Computed values

| crystal | space group | system | method | result |
|---|---|---|---|---|
| Al1 Ba2 Pt6 Si1 | R-3m | - | r2SCAN | R(450 nm) 53 %; R(550 nm) 51 %; R(633 nm) 50 %; R(650 nm) 51 % |
| Co3 F11 Li4 O1 | P1 | - | r2SCAN+U | O local moment 0.20 μB |
| Ba1 Mn1 S3 | Pnma | - | r2SCAN | volume 22.6 Å3/atom |
| Co1 Ru1 Sc2 | Fm-3m | - | r2SCAN | Sc–Co nearest-neighbor distance 2.75 Å; Sc–Ru nearest-neighbor distance 2.75 Å |
| O3 Sn2 | C2/m | - | r2SCAN+rVV10 shifted to the HSE06 gap | calculated blueshift of the absorption onset from the bandgap 0.60 eV; lowest photon energy with direct absorption coefficient α_dir ≥ 10 μm⁻¹ 2.70 eV; 589 nm absorption coefficient due to k-conserving transitions 0.00 per μm; limiting efficiency of a 0.5-micrometre-thick solar cell based on the direct absorption spectrum 7.5 % |
| BiCuIO6 | C2/c | - | r2SCAN shifted to the HSE06 gap | long-wavelength refractive index 2.13; optical permittivity ε_opt 4.55; n(589 nm) 2.21; long-wavelength Δn 0.082; birefringence at 589 nm 0.101; Abbe number 16 |
| At1 Br2 Pb1 | C2/m | - | r2SCAN+rVV10 | Pb 6s electron count per atom (filled states) 2.0; Pb 6s-band center vs. VBM (occupied states) -7.25 eV; Pb 6p electron count per atom (filled states) 1.4; At 6p electron count per atom (filled states) 4.9; At 6p-band center vs. VBM (occupied states) -1.88 eV; Br 4p electron count per atom (filled states) 5.4 |
| Ca3Ag2In7 | R-3m | - | r2SCAN | enthalpy of formation -0.37 eV per atom |
| Al1 Mn8 Nb3 | Cm | - | r2SCAN | DOS at the Fermi level 0.71 per eV per atom |
| Ni2 O5 S1 | C2/m | - | r2SCAN+U | G 35.8 GPa; modulus of elasticity in tension 93.0 GPa; Poisson's ratio 0.30; density ρ 3.93 g/cm³; bulk modulus of elasticity 61.1 GPa; universal elastic anisotropy (A_U) 2.9 |
| Ga3 Sn1 | Fm-3m | - | r2SCAN | R(450 nm) 93 %; R(550 nm) 92 %; R(633 nm) 92 %; R(650 nm) 91 % |
| Hf2 Mg1 N4 Ti1 | Imma | - | r2SCAN | bandwidth of hyperbolic dispersion 0.00 eV; average interband contribution to Im(ε) in the 800–2500 nm range 8.5 |
| Ga1 Hf2 Si1 | P2_1/m | - | r2SCAN | DOS at the Fermi level 0.38 per eV per atom |
| F7 Hf1 Rb1 Yb1 | Cmcm | - | r2SCAN | enthalpy of formation -3.91 eV per atom |
| RbLa2CuS4 | Cmcm | - | r2SCAN+rVV10 | energy separation ΔE to the next valence band 0.00 eV |
| Ag1 Cr1 Hf1 S4 | Imma | - | r2SCAN | stiffness coefficient c44 32.9 GPa; stiffness coefficient c55 36.5 GPa; stiffness coefficient c66 18.8 GPa |
| Rb2KInF6 | P21/c | - | r2SCAN + SOC | spin splitting of the valence band 0.00 meV; valence-band spin-splitting coefficient α 0.00 eV Å; conduction-band spin splitting 0.00 meV; conduction-band spin-splitting coefficient α 0.00 eV Å |
| ordered Hg0.5Cd0.5Te | R3m | - | r2SCAN+rVV10 | Te 5p electron count per atom (filled states) 5.0; Te 5p-band center vs. VBM (occupied states) -2.24 eV |
| SrAgTaS4 | P21/m | - | r2SCAN+rVV10 | volume 24.1 Å3/atom |
| UFe6Ga6 | Immm | - | r2SCAN | DOS at the Fermi level 0.62 per eV per atom |
| Cl6 Ni1 Sn1 | P-31c | - | r2SCAN+U+rVV10 | avg. Bader charge (Ni) 1.17 e; avg. Bader charge (Sn) 2.13 e; avg. Bader charge (Cl) -0.55 e |
| Br2 Cl4 Nb1 Rb2 | I4/mmm | - | HSE06 | maximum magnitude of the atomic-sphere moment μ(Nb) 0.64 μB |
| Cu7 Hf2 | C2/m | - | r2SCAN | Hf-site V_zz 7.76 ×10²¹ V/m²; hafnium electric field gradient (EFG) asymmetry parameter 0.99; magnitude of the Hf quadrupole coupling constant 632 MHz; highest-frequency Hf NQR line 121 MHz |
| KIrCl6 | F-43m | 193Ir Mössbauer spectrum | r2SCAN+rVV10 | Ir isomer shift relative to Ir metal -0.34 mm/s; quadrupole splitting ΔE_Q of Ir 0.00 mm/s |
| Al4 Ir2 La1 Ru1 | R-3m | Mössbauer signal from 99Ru nuclei | r2SCAN | Ru isomer shift relative to Ru metal -0.51 mm/s; Ru Mössbauer quadrupole coupling constant e²qQ -0.17 mm/s; Ru-site V_zz -2.24 ×10²¹ V/m²; ruthenium electric field gradient (EFG) asymmetry parameter 0.00 |
| V2Pd6Au | C2/m | - | r2SCAN | avg. Bader charge (V) 1.28 e; avg. Bader charge (Pd) -0.34 e; avg. Bader charge (Au) -0.53 e |
| As1 Sc2 Te1 | R-3m | - | r2SCAN | R(450 nm) 32 %; R(550 nm) 32 %; R(633 nm) 32 %; R(650 nm) 32 % |
| Cr5 Mo3 | Cmmm | - | r2SCAN | optical dielectric constant (real part, 633 nm) 14; optical dielectric constant (imaginary part, 633 nm) 35 |
| KAuNpTe3 | Cmcm | - | r2SCAN+rVV10 | K 3p electron count per atom (filled states) 6.0; K 3p-band center vs. VBM (occupied states) -14.00 eV; Au 5d electron count per atom (filled states) 9.7; Au 5d-band center vs. VBM (occupied states) -3.98 eV; Np 6d electron count per atom (filled states) 2.4; Np 5f electron count per atom (filled states) 4.1 |
| Si2 Y6 Zn1 | Immm | - | r2SCAN | DOS at the Fermi level 0.54 per eV per atom |
| Ag2 Pd5 Ti1 | I4/mmm | - | r2SCAN | absorptive part of the interband relative permittivity at 3 eV 15; absorptive part of the interband relative permittivity at 5 eV 5.3 |
| Cl4 Ru1 Y4 | C2/c | - | r2SCAN+rVV10 | electron effective mass 3.00 m0 |